First-principles data

DFT (r2SCAN) predicts that tetragonal Ga6IrSr (P4/mmm) has a ħω_max of 30 meV.
PBEsol on HSE06 bands with spin–orbit coupling predicts that hole-type charge carriers in LiNbO3-type O3SnZn (remark: At their thermal speed the carriers would travel less than 0.5 nm between collisions, so transport in bands, which the calculation assumes, doesn't hold) has a ħω_max of 87 meV.
DFT (r2SCAN) gives hexagonal Al5Ba3 (P6_3/mmc) a ħω_max of 38 meV.
DFT (r2SCAN) predicts that tetragonal CdZr2 (I4/mmm) has a ħω_max of 27 meV.
PBEsol with spin–orbit coupling predicts that tetragonal Hf2NbTe2 (I4/mmm) has a ħω_max of 28 meV.
DFT (r2SCAN) gives rhombohedral Mo2Nb3Ta2 (R-3m) a ħω_max of 29 meV.
PBEsol with spin–orbit coupling gives B20 AlPt (P2_13) a ħω_max of 47 meV.
DFT (r2SCAN) predicts that orthorhombic Ge2NbTaZr2 (Immm) has a ħω_max of 34 meV.